BaIrNiCu in No. 160 was studied in MACE-MPA-0 (machine-learned potential), where its E_f equals -0.09 eV/atom.
SrAg2SbAs in No. 129 was studied in r²SCAN+SOC (remark: doubtful: it includes the strain energy of another functional's geometry), where its E_f equals -0.49 eV/atom.
Within DFT (PBEsol), Pt5Ni3 in No. 123 is found to have an E_f of -0.07 eV/atom.
Cs2NbClI5 in No. 107 was studied in PET-OMat-S (machine-learned potential), where its E_f equals -1.23 eV/atom.